First-principles data

[PBEsol on HSE06 geometries] monoclinic HfO₂, Cuᵢ-Sn_Hf pair, charge +2, spin 1/2, about C1 symmetry, nucleus: Hf with 7 O at 2.05 to 2.21 Å, 2.96 Å from the atom with the most spin (remark: hardly checked against measurements for such a metal; the isotropic part lacks core polarization): isotropic ¹⁷⁷Hf hyperfine coupling a = -4.27 MHz, axial ¹⁷⁷Hf hyperfine coupling b (A∥ = a + 2b) = 0.21 MHz
[r²SCAN on HSE06 geometries] ordered Hf₀.₅Zr₀.₅O₂ (space group Pc, #7), Rh_Hf, polar orthorhombic phase, Hf and Zr in alternate (001) planes, charge 0, spin 1/2, about C1 symmetry, nucleus: Hf with 7 O at 2.02 to 2.35 Å, 3.44 Å from the atom with the most spin (remark: hardly checked against measurements for such a metal; the isotropic part lacks core polarization): isotropic ¹⁷⁷Hf hyperfine coupling a = 2.49 MHz, axial ¹⁷⁷Hf hyperfine coupling b (A∥ = a + 2b) = 0.55 MHz
[r²SCAN on HSE06 geometries] HfSiO₄ (space group I4₁/amd, #141), Y_Hf-Si_Hf pair, charge -2, spin 1/2, about C1 symmetry, nucleus: Hf with 8 O at 2.03 to 2.31 Å, 3.45 Å from the atom with the most spin (remark: the isotropic part lacks core polarization): isotropic ¹⁷⁷Hf hyperfine coupling a = -1.86 MHz, axial ¹⁷⁷Hf hyperfine coupling b (A∥ = a + 2b) = -0.05 MHz
[PBEsol on HSE06 geometries] AlN, Ti_Al-Hf_Al pair, charge +1, spin 1/2, about Cs symmetry, nucleus: Hf with 5 N at 2.01 to 2.90 Å, part of the defect, 3.15 Å from the atom with the most spin (remark: hardly checked against measurements for such a metal; the isotropic part lacks core polarization): isotropic ¹⁷⁷Hf hyperfine coupling a = -3.73 MHz, axial ¹⁷⁷Hf hyperfine coupling b (A∥ = a + 2b) = 2.36 MHz